Simulation summary

According to PBEsol on HSE06 geometries, W_i in ZB gallium monoarsenide (charge +1, spin 1/2, about C3v symmetry, nucleus: Ga with 4 As at 2.44 to 2.46 Å, 4.73 Å from the atom with the most spin, mean of 3 alike) (remark: the isotropic part lacks core polarization) has a gallium-69 contact hyperfine constant of 27.4 MHz and a dipolar hyperfine coupling T(⁶⁹Ga) (A∥ = A_iso + 2T) of 1.67 MHz.
According to HSE06 hybrid DFT, Ir_i in hexagonal gallium mononitride (charge +2, spin 1/2, about Cs symmetry, nucleus: Ga with 4 N at 1.92 to 1.96 Å, 5.45 Å from the atom with the most spin) (remark: this charge is never the stable one; the isotropic part lacks core polarization) has a gallium-69 contact hyperfine constant of 4.31 MHz and a dipolar hyperfine coupling T(⁶⁹Ga) (A∥ = A_iso + 2T) of 1.94 MHz.
At the r2SCAN on HSE06 geometries level, the v_O–Ga_Ti complex in rutile titanium(IV) oxide in P4_2/mnm (charge +2, spin 1/2, about C1 symmetry, nucleus: Ga with 5 O at 1.84 to 2.02 Å, part of the defect, 2.02 Å from the atom with the most spin) (remark: the isotropic part lacks core polarization; in a test radical the isotropic part was over 25% off the all-electron value) shows a gallium-69 contact hyperfine constant of -62.4 MHz and a dipolar hyperfine coupling T(⁶⁹Ga) (A∥ = A_iso + 2T) of -1.91 MHz.
At the DD-PBE0 on HSE06 geometries level, the N_O–Ga_Al complex in theta-aluminum(III) oxide (charge 0, spin 1/2, on the Al site with 4 O at a mean 1.77 Å and the O site with 3 Al at a mean 1.79 Å, about C1 symmetry, nucleus: Ga with 3 O at 1.82 to 1.86 Å and 1 N at 1.85 Å, part of the defect, 1.85 Å from the atom with the most spin) (remark: the isotropic part lacks core polarization) shows a gallium-69 contact hyperfine constant of -135 MHz and a dipolar hyperfine coupling T(⁶⁹Ga) (A∥ = A_iso + 2T) of 3.59 MHz.
At the r2SCAN on HSE06 geometries level, C on O's site next to Ti on Ga's site in β-Ga2O3 in C2/m (charge 0, spin 1/2, on the Ga site with 6 O at a mean 2.00 Å and the O site with 3 Ga at a mean 1.87 Å, about Cs symmetry, nucleus: Ga with 3 O at 1.86 to 1.89 Å and 1 C at 1.89 Å, 1.89 Å from the atom with the most spin, mean of 2 alike) (remark: this charge is never the stable one; the isotropic part lacks core polarization; in a test radical the isotropic part was over 25% off the all-electron value) shows a gallium-69 contact hyperfine constant of -130 MHz and a dipolar hyperfine coupling T(⁶⁹Ga) (A∥ = A_iso + 2T) of 4.34 MHz.
According to HSE06 hybrid DFT, Te on P's site next to a vacancy of Ga in zinc-blende GaP in F-43m (charge +1, spin 3/2, about C3v symmetry, nucleus: Ga with 4 P at 2.35 to 2.36 Å, 2.35 Å from the atom with the most spin, mean of 6 alike) (remark: the ground state is unsure; the isotropic part lacks core polarization) has a gallium-69 contact hyperfine constant of -21.1 MHz and a dipolar hyperfine coupling T(⁶⁹Ga) (A∥ = A_iso + 2T) of 0.99 MHz.
At the HSE06 hybrid DFT level, N on O's site next to N on O's site in InGaZnO4 in P2/m (Ga and Zn ordered in rows, charge +2, spin 1, on the O site with 2 Ga and 2 Zn at a mean 1.99 Å and the O site with 3 In and 1 Zn at a mean 2.12 Å, about C1 symmetry, nucleus: Ga with 4 O at 1.87 to 2.13 Å and 1 N at 2.00 Å, 2.81 Å from the atom with the most spin) (remark: the ground state is unsure; the isotropic part lacks core polarization) shows a gallium-69 contact hyperfine constant of 202 MHz and a dipolar hyperfine coupling T(⁶⁹Ga) (A∥ = A_iso + 2T) of 11.8 MHz.
At the DD-PBE0 on HSE06 geometries level, Ga on In's site next to Mo on In's site in bixbyite In2O3 in Ia-3 (charge +2, spin 1/2, on the In site with 6 O at a mean 2.19 Å and the In site with 6 O at a mean 2.19 Å, about C1 symmetry, nucleus: Ga with 5 O at 1.89 to 2.10 Å, part of the defect, 3.51 Å from the atom with the most spin) (remark: the isotropic part lacks core polarization) shows a gallium-69 contact hyperfine constant of 13.1 MHz and a dipolar hyperfine coupling T(⁶⁹Ga) (A∥ = A_iso + 2T) of 0.55 MHz.
At the r2SCAN on HSE06 geometries level, the Ta_Zr–Ga_Zr complex in monoclinic zirconium(IV) oxide (charge +1, spin 1/2, about C1 symmetry, nucleus: Ga with 6 O at 1.91 to 2.15 Å, part of the defect, 2.15 Å from the atom with the most spin) (remark: a lower, rearranged state exists; the isotropic part lacks core polarization; in a test radical the isotropic part was over 25% off the all-electron value) shows a gallium-69 contact hyperfine constant of -45.6 MHz and a dipolar hyperfine coupling T(⁶⁹Ga) (A∥ = A_iso + 2T) of -0.97 MHz.